We ran harmonic transition-state theory on RPBE//rev-vdW-DF2 on surface decomposition of Co(NO)* to Co* + NO* over Co(0001) (remark: a ligand is bound by another atom than usual) and found that its log10 of the forward rate constant in s⁻¹ (200 °C) is 12.0, its log10 of the forward rate constant in s⁻¹ (300 °C) is 12.2 and its log10 of the forward rate constant in s⁻¹ (400 °C) is 12.3. When the reaction Ru(EtCp)2* + O* → Ru(cyclo[C(CHCH3)CHCHCHCH])(EtCp)* + OH* on Ru(10-11) is calculated with harmonic transition-state theory on RPBE//rev-vdW-DF2 (remark: a lower path, on which other bonds change too, may exist; the barrier may be too low, as DFT didn't follow the whole path), the log10 of the forward rate constant in s⁻¹ (200 °C, per site at unit coverages) is -4.2, the log10 of the forward rate constant in s⁻¹ (300 °C, per site at unit coverages) is -1.2, the log10 of the forward rate constant in s⁻¹ (400 °C, per site at unit coverages) is 1.0 and the log10 of the backward rate constant in s⁻¹ (300 °C, per site at unit coverages) is -9.6. When the reaction Mo(CH2CHCHCH2)2* + O* → Mo(CH2CHCHCH2)(CH2CHCCH2)* + OH* on Mo(110) is calculated with harmonic transition-state theory on rev-vdW-DF2 (remark: this method missed its lab check on barriers; the barrier may be far too high, as the path may not begin at the reactant's lowest pose), the log10 of the forward rate constant in s⁻¹ (200 °C, per site at unit coverages) is -4.4, the log10 of the forward rate constant in s⁻¹ (300 °C, per site at unit coverages) is -1.3, the log10 of the forward rate constant in s⁻¹ (400 °C, per site at unit coverages) is 0.9 and the log10 of the backward rate constant in s⁻¹ (300 °C, per site at unit coverages) is 6.0. When the reaction CH3Cl* → CH3* + Cl* on Ni-terminated δ-Ni2Si(100) (axes b < a < c) is calculated with harmonic transition-state theory on RPBE//rev-vdW-DF2, the log10 of the forward rate constant in s⁻¹ (200 °C) is 3.7, the log10 of the forward rate constant in s⁻¹ (300 °C) is 5.2, the log10 of the forward rate constant in s⁻¹ (400 °C) is 6.3, the log10 of the backward rate constant in s⁻¹ (300 °C, per site at unit coverages) is -1.5 and the log10 of the reaction probability per collision from the gas (300 °C) is -8.3. When the reaction Al(N(CH3)2)3* + TaF5* → Al(N(CH3)2)3F* + TaF4* on Al-terminated Al3Ta(110) is calculated with harmonic transition-state theory on r²SCAN+rVV10//rev-vdW-DF2 (remark: the same calculation in rev-vdW-DF2 missed its lab check on barriers; the barrier may be too low, as DFT didn't follow the whole path), the log10 of the forward rate constant in s⁻¹ (200 °C, per site at unit coverages) is 4.0, the log10 of the forward rate constant in s⁻¹ (300 °C, per site at unit coverages) is 5.7, the log10 of the forward rate constant in s⁻¹ (400 °C, per site at unit coverages) is 6.8 and the log10 of the backward rate constant in s⁻¹ (300 °C, per site at unit coverages) is 6.9. We ran harmonic transition-state theory on optB88-vdW//rev-vdW-DF2 on CH3C(O)CHC(CH2)O* + O* -> CH2C(O)CHC(CH2)O* + OH* on Rh (211) (remark: the same calculation in rev-vdW-DF2 missed its lab check on barriers; the barrier may be too low, as DFT didn't follow the whole path) and found that its log10 of the forward rate constant in s⁻¹ (200 °C, per site at unit coverages) is 3.7, its log10 of the forward rate constant in s⁻¹ (300 °C, per site at unit coverages) is 5.2, its log10 of the forward rate constant in s⁻¹ (400 °C, per site at unit coverages) is 6.3 and its log10 of the backward rate constant in s⁻¹ (300 °C, per site at unit coverages) is 2.7. When the reaction Ir(cod)(Cp)* + H* → Ir(cod)* + CpH* on Ir(111) (cod: 1,5-cyclooctadiene) is calculated with harmonic transition-state theory on rev-vdW-DF2 (remark: this method missed its lab check on barriers; the path may rise further; only an estimate, as no saddle converged), the log10 of the forward rate constant in s⁻¹ (200 °C, per site at unit coverages) is -0.7, the log10 of the forward rate constant in s⁻¹ (300 °C, per site at unit coverages) is 1.6, the log10 of the forward rate constant in s⁻¹ (400 °C, per site at unit coverages) is 3.3 and the log10 of the backward rate constant in s⁻¹ (300 °C, per site at unit coverages) is -18.6. When the reaction Al(CH3)3Cl* + TiCpCl2* → Ti(CH3)CpCl2* + Al(CH3)2Cl* on Al-terminated γ-TiAl(110) is calculated with harmonic transition-state theory on optB88-vdW//rev-vdW-DF2 (remark: the same calculation in rev-vdW-DF2 missed its lab check on barriers; a lower minimum lies just before the saddle; only an estimate, as no saddle converged), the log10 of the forward rate constant in s⁻¹ (200 °C, per site at unit coverages) is -0.3, the log10 of the forward rate constant in s⁻¹ (300 °C, per site at unit coverages) is 2.3 and the log10 of the forward rate constant in s⁻¹ (400 °C, per site at unit coverages) is 4.1.